First-principles data

At the GGA-PBE level, intermetallic CoPtFe (space group I4mm, no. 107) shows a net magnetic moment of 1.6 μB per atom.
According to PBE+U, ordered Ba$_{1.5}$Ca$_{0.5}$CoO$_{3}$ (space group Cm, no. 8) has a lattice constant a of 13.40 Å, a lattice constant b of 4.165 Å, a lattice constant c of 7.420 Å and a β of the conventional cell of 106.1 °.
According to GGA-PBE, a sheet of ZnH$_{2}$O$_{2}$ has an ionization potential of 4.0 eV.
According to PET-OMat-S (machine-learned potential), Be$_{2}$YN$_{2}$Cl (space group P$\bar{6}$m2, no. 187) (biaxially strained by +1.6% in the (0001) plane) has an energy relative to the unstrained cell of 6.058 meV/atom and a mean in-plane stress, positive in tension of 5.021 GPa.